First-principles data

formula; space group; method; shear modulus (VRH average) [GPa]; isotropic Young's modulus in the Voigt–Reuss–Hill (VRH) scheme [GPa]; maximum phonon frequency at Γ (simulation cell) [1/cm]; Hill-averaged Poisson ratio; longitudinal sound speed in the polycrystalline material [km/s]; polycrystalline transverse sound velocity [km/s]
tetragonal CaSr3S3O; P4/mmm; MACE-MPA-0 (machine-learned potential); 36.34; 88.85; 246.3; 0.222; 5.400; 3.226